Computed values

Formula; Space group; Functional; Result
C12H14I2N2Zn; C2/c; r2SCAN+rVV10; V/N 12 Å3/atom
rhombohedral Au6CuIn3; R-3; r2SCAN; "average Bader volume of Cu 12.8 Å^3; average Bader volume of Au 20.8 Å^3; average Bader volume of In 17.2 Å^3"